First-principles data

DFT-PBEsol run on Mo2RuNi (Cmmm) finished: Hill-averaged Poisson ratio = 0.316, speed of sound (longitudinal, polycrystalline) = 6.413 km s⁻¹, transverse elastic wave velocity in the polycrystal = 3.328 km s⁻¹, Debye characteristic temperature from elastic data = 464.6 K
DFT-r2SCAN run on Mo3WO12 (P1), -3% biaxial strain in the (001) plane finished: theoretical min. direct gap = 2.210 eV
DFT-PBEsol run on AsNO (I212121) finished: isotropic shear modulus μ (Hill approximation) = 25.28 GPa, modulus of elasticity (Hill average) = 62.38 GPa, Hill-averaged Poisson ratio = 0.234, speed of sound (longitudinal, polycrystalline) = 4.347 km s⁻¹, transverse elastic wave velocity in the polycrystal = 2.562 km s⁻¹
SG4 run on B19 TiPt (Pmma) finished: average DOS within approximately ±0.2 eV of the Fermi level = 0.980 states/eV per atom, ⟨v_F⟩ = 3.351 10⁵ m/s
r2SCAN+D3(BJ) run on Sr2SnO4 (Cmce) finished: volume per atom = 15 Å³ per atom
DFT-r2SCAN run on ordered Al0.25In0.75P0.25As0.75 (Cm) finished: density = 6.133 g/cm^3, mean nearest-neighbour (NN) spacing = 2.680 angstrom, lattice constant a = 13.05 angstrom, lattice parameter b = 3.906 angstrom, cell parameter along the c axis = 6.761 angstrom, conventional unit cell angle β = 99.84 degrees
DFT-HSE06 run on BaHgF4 (P4/mmm) finished: theoretical min. direct gap = 4.265 eV, median of the energy distribution of optical transitions = 14.15 eV
DFT (LDA) run on AgAuS2 (C2/m) finished: average DOS within approximately ±0.2 eV of the Fermi level = 0.177 states/eV per atom, ⟨v_F⟩ = 4.769 10⁵ m/s
DFT (LDA) run on zinc-blende Si0.5Ge0.5 (F-43m), +3.6% uniaxial strain along [001] finished: volume per atom = 21 Å³ per atom
PET-OMat-S+D3(BJ) (machine-learned potential) run on W2SnS3Se3 (Cm), +1.6% biaxial strain in the (001) plane finished: volume per atom = 21 Å³ per atom
HSE06+BSE run on beta-cristobalite SiO2 (I-42d), +1.6% biaxial strain in the (001) plane finished: electron–hole binding energy of the lowest direct excitonic state = 1.394 eV, 589 nm refractive index with excitonic contributions included = 1.542 [experiment: unstrained SiO2 (amorphous, fused quartz): refractive index = 1.46 (visible); unstrained SiO2 (α-quartz, P3121): exciton binding energy = 0.6 eV (single crystal, approximate, absorption edge minus first exciton peak)]
HISS run on WAlS4 (Cmmm) finished: volume per atom = 19 Å³ per atom